Sc4CoPd3Bi4 (space group P-43m) / r2SCAN+rVV10 / volume 21.6 Å³ per atom
Ti2Ni3Bi3 (space group Fdd2) / r2SCAN+rVV10 / volume 19.9 Å³ per atom
Ni2Pd5Cu4Au (space group P4/mmm) / r²SCAN / volume 13.3 Å³ per atom
La2PNSe4 (space group P2_1) / r2SCAN+rVV10 / volume 23.6 Å³ per atom
Hg3Ti6N5 (space group P6_3/mmc) / r²SCAN / volume 12.5 Å³ per atom
Li15Mn4O(PO4)3P4 (space group P-42m) / HSE / volume 11.9 Å³ per atom
Ag3InGeO5 (space group P4/nmm) / r²SCAN / volume 13.6 Å³ per atom
MgNb2O4 (space group Pnnm) / r²SCAN / volume 11.2 Å³ per atom
CrGe2 (space group P4/mmm) / r²SCAN / volume 15.7 Å³ per atom
FeRhAl2 (space group I4/mmm) / r²SCAN / volume 12.9 Å³ per atom
SrMgIn2O5 (space group Pbam) / r²SCAN / volume 12.7 Å³ per atom
Cs8In6Si7O26 (space group P1) / r2SCANh / volume 16.9 Å³ per atom